Calculated properties

r2SCAN meta-GGA run on monoclinic Ag3 Hf1 In1 O5 (space group P21/m, #11) finished: calculated band-gap energy = 1.1 eV
r2SCAN meta-GGA run on triclinic K8 O9 Pb2 (space group P1, #1), (110) slab finished: γ_surf = 0.4 J/m2
r2SCAN meta-GGA run on rhombohedral Al3 Mn5 V8 (space group R3m, #160) finished: formation energy from the elements = -0.2 eV per atom
r2SCAN meta-GGA run on rhombohedral Co7 Cr4 Ga3 (space group R-3m, #166) (remark: the magnetic order is undecided) finished: highest magnetic moment on any atom = 1.78 μB, magnetic polarization J = 0.89 T, absolute spin polarisation at the Fermi level = 80 %, energy of the lowest non-ferromagnetic order relative to the ferromagnetic state = 0.0 meV per magnetic atom
HSE06 hybrid DFT run on α-stannous tungstate finished: net magnetization = 0.0 μB per atom
r2SCAN meta-GGA run on orthorhombic Al27 Fe7 N34 (space group C222, #21) finished: highest magnetic moment on any atom = 3.34 μB, magnetic polarization J = 0.00 T
r2SCAN meta-GGA run on rhombohedral Ca1 Rb2 Sc2 Te5 (space group R3m, #160) finished: formation energy from the elements = -1.5 eV per atom
r2SCAN meta-GGA run on Cs2Au2Sn (space group I41/amd) finished: formation energy from the elements = -0.3 eV per atom
r2SCAN meta-GGA run on cubic Ba2 Bi1 Nb1 O6 (space group Fm-3m, #225), (111) slab finished: ionization potential = 3.1 eV
the learned potential PET-MAD, at its own relaxed structure and not DFT's run on hexagonal Ir2 Sn2 Zn3 (space group P63/mmc, #194) finished: equilibrium volume predicted by a machine-learned interatomic potential = 17.34 Å³/atom, E_f (MLIP energies, MLIP-relaxed geometries) = -0.165 eV per atom, MLIP energy above competing phases (MLIP-relaxed structures) = 144 meV per atom
r2SCAN meta-GGA run on monoclinic Ir1 O4 Ti1 (space group P21/c, #14) finished: V/N = 11 Å³/atom
r2SCAN meta-GGA run on trigonal Be1 Mo1 N4 W1 Zn1 (space group P3m1, #156) finished: density = 8.83 g/cm^3, signed distance to the hull of all other phases (positive above) = 38 meV per atom, atomization energy per atom = 5.41 eV per atom
r2SCAN meta-GGA run on rhombohedral Al1 Fe2 S4 (space group R3m, #160), (01-12) slab finished: γ_surf = 0.5 J/m2
r2SCAN meta-GGA run on Cu2MnAl Heusler alloy, (111) slab finished: γ_surf = 1.8 J/m2
r2SCANh run on NbO2 (space group C2/m) finished: energy of the lowest non-ferromagnetic order relative to the ferromagnetic state = 2 meV per magnetic atom
r2SCAN+rVV10 run on triclinic Bi1 In3 Te6 (space group P1, #1) finished: density = 6.16 g/cm^3, signed distance to the hull of all other phases (positive above) = 19 meV per atom, atomization energy per atom = 2.91 eV per atom, DOS at the Fermi level = 0.05 per eV per atom
r2SCAN meta-GGA run on monoclinic Cr3 Mg1 S4 (space group C2/c, #15) finished: signed distance to the hull of all other phases (positive above) = 57 meV per atom
r2SCAN meta-GGA run on Sc2FeRh4AlB2 (space group P4/mbm) finished: net magnetization = 0.0 μB per atom
r2SCAN meta-GGA run on hexagonal H2 Mo3 N1 (space group P-6m2, #187) finished: V/N = 9 Å³/atom
r2SCAN+U run on AgCuFeCrO4 (space group R3m) finished: calculated band-gap energy = 1.0 eV
PBEsol+DMFT at 600 K with a fixed double counting, paramagnetic run on hexagonal Hf1 Mn3 Si1 Ti1 (space group P63mc, #186), double counting: fixed, bands: pbesol, kelvin: 600 finished: paramagnetic DMFT band gap = 0.0 eV, DMFT quasiparticle mass enhancement m*/mb = 2.05, Sommerfeld coefficient γ per formula unit from DMFT = 33.4 mJ/(mol K²), maximum persistent local magnetic moment along one axis in the paramagnetic state (DMFT) = 0.99 μB, largest instantaneous local magnetic moment along one axis from DMFT = 2.26 μB
r2SCAN meta-GGA run on cubic Ba1 O4 Sc2 (space group Fd-3m, #227) finished: net magnetization = 0.0 μB per atom
r2SCAN meta-GGA run on triclinic Ba1 Co2 N2 Sn1 (space group P-1, #2) (remark: the magnetic order is undecided) finished: net magnetization = 0.6 μB per atom
r2SCAN+U run on monoclinic Mn1 O5 P1 Ti1 (space group C2/c, #15) finished: V/N = 12 Å³/atom